Simulation summary

Calculations on Na2LiBiO4 [Fmmm, orthorhombic] with r2SCAN (remark: doubtful: the cell and its end members may not have kept one structure) yield an enthalpy of mixing ΔH_mix from the I4/mmm end members Li3BiO4 and Na3BiO4 of 21.93 meV/atom.